Simulation summary

TiSi (Pnma, orthorhombic), S_i migration, at the highest saddle for diffusion in three dimensions, S next to 2 Si and 3 Ti | DFT (r2SCAN) | energy ħω of the lower of the two S modes transverse to the diffusion path (frozen lattice) 48 meV | energy ħω of the higher of the two S modes transverse to the diffusion path (frozen lattice) 61 meV
TiSi2 (Cmcm, orthorhombic), sulfur interstitial defect (S_i), most stable site, S next to 3 Si and 2 Ti | DFT (r2SCAN) | energy quantum of the softest of the three localised sulfur vibrations with the host held fixed 31 meV | ħω_2 of S in the frozen host (ω_1 ≤ ω_2 ≤ ω_3) 52 meV | highest S vibrational frequency ħω in the rigid-lattice approximation 66 meV
WC (P-6m2, hexagonal), S_i migration, at rest S takes a site of C and pushes that atom out, at the highest saddle for diffusion in three dimensions, S next to 3 W and 6 C | DFT (r2SCAN) | energy ħω of the lower of the two S modes transverse to the diffusion path (frozen lattice) 86 meV | energy ħω of the higher of the two S modes transverse to the diffusion path (frozen lattice) 86 meV
Mo2C (Pbcn), S migration by the interstitial mechanism, at rest S takes a site of C and pushes that atom out, at the highest saddle for diffusion along [001], S next to 5 Mo and 2 C, host Mo displaced off the lattice sites | DFT (r2SCAN) | energy ħω of the lower of the two S modes transverse to the diffusion path (frozen lattice) 40 meV | energy ħω of the higher of the two S modes transverse to the diffusion path (frozen lattice) 76 meV